Calculated properties

Q: What does PBE+D3(BJ) give for MoTaS4 in P-6m2 (at 1 gigapascals)?
A: The theoretical band-gap energy is 0.00 eV.

Task: estimate the DFT-PBEsol result for MgGa2GeN4 in I-4 ((110) plane strained biaxially by +3%, remaining dimensions unchanged).
Answer: theoretical band-gap energy 1.40 eV

Task: estimate the DFT (LDA) result for ordered HgS0.4Se0.4Te0.2 in Imm2 (under +1.5% shear between [010] and [100]).
Answer: theoretical band-gap energy 0.00 eV

Task: estimate the GLLB-SC result for PbCdF4 in P4/mmm.
Answer: theoretical band-gap energy 5.22 eV

Task: estimate the LAK result for ordered Zr0.2Ti0.8N in R-3m ((10-10) plane strained biaxially by +1.6%, remaining dimensions unchanged).
Answer: theoretical band-gap energy 0.00 eV

Task: estimate the DFT-PBE result for MnZnOTe in P3m1 (-2% biaxial strain parallel to (0001)).
Answer: theoretical band-gap energy 0.00 eV

Q: What does DFT (LDA) give for ordered ZnGa0.5Al1.5O4 in Cm (uniaxial strain ε = +1% along [010])?
A: The theoretical band-gap energy is 2.25 eV.

Task: estimate the GW (G₀W₀@PBE) result for Ba2OTe in R-3m.
Answer: theoretical band-gap energy 2.09 eV
When Ba2OTe (P4/nmm) is measured, the optical gap is 3.0 eV (approximate value).

Task: estimate the DFT (LDA) result for ordered YNi4Ga0.5Al0.5 in Cmmm ((010) plane strained biaxially by +1%, remaining dimensions unchanged).
Answer: theoretical band-gap energy 0.00 eV

Task: estimate the revPBE result for Cs2CuAsBr6 in P4/mmm.
Answer: theoretical band-gap energy 0.00 eV

Q: What does DFT-PBE give for ordered Sc0.75Ga0.25N in R-3m (-2.4% biaxial strain parallel to (0001))?
A: The theoretical band-gap energy is 0.43 eV.

Task: estimate the HSE06@PBE result for PbHg4S5 in Imm2 (+2% biaxial strain parallel to (100)).
Answer: theoretical band-gap energy 1.28 eV